Within PBEsol, Pt2Cu2Ga (R-3m) is found to have an elastic constant C33 of 304.7 GPa, an elastic constant C44 of 40.42 GPa, a Poisson's ratio (Hill average) of 0.363, a longitudinal speed of sound in a polycrystal of 4.337 km/s, a transverse speed of sound in a polycrystal of 2.010 km/s and an elastic Debye temperature of 281.9 K.
Pt6TaMg (#123) was studied in BLYP, where its volume equals 17 Å³/atom.
Within PBEsol, SbAl4PAs4 (#44) (at 6 GPa) is found to have a calculated band gap of 0.0 eV.
Within PBEsol, HgCdBeS3 (#8) is found to have a mean electron mass of 0.15 m_e.
Rh5VNb4 (#123) (+1.5% biaxial strain in the (001) plane, other dimensions held) was studied in r2SCAN, where its mean distance to the nearest neighbour equals 2.746 Å, its shortest distance from V to its first shell of neighbours equals 2.609 Å and its longest distance from V to its first shell of neighbours equals 2.873 Å.
Within PBEsol, CdGeO3 (#167) (at 20 GPa) is found to have a static permittivity of 20.
Bi4GaSe7 (#164) was studied in HSE06, where its calculated band gap equals 0.0 eV.
Within PBEsol, double perovskite YBa2SbO6 is found to have an energy of formation of -2.8 eV/atom.
Within WC, TiHfCd2O6 (#146) is found to have a calculated band gap of 2.9 eV.
Within PBEsol, LiNaCsSb (#11) (remark: doubtful) is found to have a mean electronic relative permittivity of 6.747 and a long-wavelength refractive index (mean over directions) of 2.598.
Within HSE06, HfPd (P4/nmm) (-1.5% biaxial strain in the (110) plane) is found to have a calculated band gap of 0.0 eV.
Bi4As3Se (Pm) was studied in r2SCAN, where its bulk modulus equals 38 GPa.